{"formula": "ZrSnS2Se2", "case": "free-standing 2D crystal, in-plane εxx = εyy = -0.5%", "xc": "DFT-PBEsol", "remark": "doubtful", "electron work function [eV]": 6.05}
{"formula": "H2CoO2", "case": "free-standing 2D crystal, magnetic moments in a 120° arrangement", "xc": "DFT-PBEsol", "electron work function [eV]": 1.77}
{"formula": "WReSeS3", "case": "free-standing 2D crystal, uniaxial ε = +2% along the shortest lattice translation", "xc": "DFT-PBEsol", "remark": "doubtful", "electron work function [eV]": 4.12}
{"formula": "TiSn3Se8", "case": "free-standing 2D crystal", "xc": "DFT (LDA)", "electron work function [eV]": 5.79}
{"formula": "PuI3", "case": "free-standing 2D crystal", "xc": "DFT-PBEsol", "remark": "doubtful", "electron work function [eV]": 5.17}
{"formula": "TaMoS2Se2", "case": "free-standing 2D crystal, uniaxial strain of +4% parallel to the shortest primitive vector, no Poisson relaxation", "xc": "BEEF-vdW", "remark": "doubtful", "electron work function [eV]": 6.16}
{"formula": "TiS2", "case": "free-standing 2D crystal, in-plane εxx = εyy = +1%", "xc": "DFT-PBEsol", "electron work function [eV]": 5.76}
{"formula": "VI3", "case": "free-standing 2D crystal", "xc": "DFT-PBEsol", "electron work function [eV]": 5.00}
{"formula": "ordered InSbS0.5Te2.5", "case": "free-standing 2D crystal, fixed Bi2Sb2STe5 cell", "xc": "DFT-r2SCAN", "electron work function [eV]": 5.07}
{"formula": "ZrSnTeS3", "case": "free-standing 2D crystal", "xc": "TASK", "remark": "doubtful", "electron work function [eV]": 5.55}
{"formula": "VCl3", "case": "sheet, on the lattice of TiCl3", "xc": "DFT-PBEsol", "electron work function [eV]": 5.73}
{"formula": "ordered CdSe0.75Te0.25", "case": "free-standing 2D crystal", "xc": "DFT (LDA)", "remark": "doubtful", "electron work function [eV]": 5.03}